{"compound": "Ti₅Sn", "space_group": "P6̄2m", "method": "r²SCAN", "total magnetic moment per atom [μB per atom]": 0.07}
{"compound": "SrInCrO₄", "space_group": "Pnma", "method": "r²SCAN", "remark": "the magnetic order is undecided", "total magnetic moment per atom [μB per atom]": 0.43}
{"compound": "CdI2-type GeI₂", "space_group": "P3̄m1", "method": "r²SCAN+rVV10", "total magnetic moment per atom [μB per atom]": 0.00}
{"compound": "LiMn(CO₃)₂", "space_group": "P1̄", "method": "r²SCAN+U", "remark": "the magnetic order is undecided", "total magnetic moment per atom [μB per atom]": 0.00}
{"compound": "Mo2P3", "space_group": "Cmc21", "method": "r²SCAN", "total magnetic moment per atom [μB per atom]": 0.00}
{"compound": "Cs₃AuO₃", "space_group": "C2/m", "method": "HSE06", "total magnetic moment per atom [μB per atom]": 0.00}
{"compound": "La₃YFe₄O₁₂", "space_group": "Pm", "method": "r²SCAN+U", "total magnetic moment per atom [μB per atom]": 0.00}
{"compound": "KFeRuO₄", "space_group": "I4̄", "method": "PBE", "total magnetic moment per atom [μB per atom]": 0.14}
{"compound": "AlMoF₆", "space_group": "Fm3̄m", "method": "PBE", "total magnetic moment per atom [μB per atom]": 0.00}
{"compound": "MgI2", "space_group": "Pbcn", "method": "r²SCAN+rVV10", "total magnetic moment per atom [μB per atom]": 0.00}
{"compound": "Tl2HfCl6", "space_group": "Fm-3m", "method": "r²SCAN+rVV10", "total magnetic moment per atom [μB per atom]": 0.00}
{"compound": "MgMnF4", "space_group": "I41md", "method": "r²SCAN+U+rVV10", "total magnetic moment per atom [μB per atom]": 0.00}
{"compound": "RbCd₄Tl", "space_group": "Cmcm", "method": "r²SCAN", "total magnetic moment per atom [μB per atom]": 0.00}
{"compound": "ordered Hg₀.₅Cd₀.₅PS₃", "space_group": "P3̄1c", "method": "r²SCAN+rVV10", "total magnetic moment per atom [μB per atom]": 0.00}
{"compound": "ordered Rb₀.₅Na₀.₅CuO₂", "space_group": "Pmmn", "method": "r²SCAN+rVV10", "total magnetic moment per atom [μB per atom]": 0.00}
{"compound": "Cs₂BaI₄", "space_group": "Cc", "method": "r²SCAN+rVV10", "total magnetic moment per atom [μB per atom]": 0.00}